Simulation summary

1. BaGaF5 (space group P21): HSE06 calculated minimum direct band gap 8.39 eV, calculated Eg (with SOC) 8.39 eV
2. Eu₆O₁₂U (space group R3̄): HSE06 calculated minimum direct band gap 3.27 eV
3. C₁₆H₁₂K₂O₆ (space group P2₁/c): HSE06 calculated minimum direct band gap 4.70 eV, calculated Eg (with SOC) 4.70 eV
4. barium trifluoromethanesulfonate (space group C2/c): HSE06 calculated minimum direct band gap 8.53 eV, calculated Eg (with SOC) 8.53 eV